{"compound": "Pd_Al in Al₃Ta(110) (Al termination, depth 4.0 Å)", "method": "rev-vdW-DF2", "signed vertical distance of Pd above the clean slab's top atoms [Å]": -3.85, "Pd displacement from the ideal lattice site [Å]": 0.12, "shortest Pd–Al distance [Å]": 2.73, "shortest Pd–Ta distance [Å]": 2.75, "Bader charge of the palladium atom [e]": -1.47, "maximum host-atom displacement Δr_max [Å]": 0.16}